DFT results

At the DFT-LDA level, Zn substituting for Ga (site 4 of 6) in Ga6N3P2As (space group Pm) (1 in 12) shows a D(E) averaged from about 0.4 eV below to about 0.4 eV above EF of 0.080 states/eV per atom. According to r2SCAN meta-GGA, Ga substituting for Pt in Mg4Pt2PdAu (space group R-3m) (1 in 8) has a D(E) averaged from about 0.4 eV below to about 0.4 eV above EF of 0.312 states/eV per atom. At the MS0 level, phosphorus substituting for nitrogen (P_N) (site 1 of 6) in Al3B4N6As (space group R3m) (16.7% P) shows a D(E) averaged from about 0.4 eV below to about 0.4 eV above EF of 0.029 states/eV per atom. At the GGA-PBEsol level, ordered Sc2Sn0.5Ge0.5Se (space group P2/m) shows a D(E) averaged from about 0.4 eV below to about 0.4 eV above EF of 0.365 states/eV per atom and an excess enthalpy over a mechanical mixture of R-3m Sc2GeSe and R-3m Sc2SnSe of 19.07 meV/atom.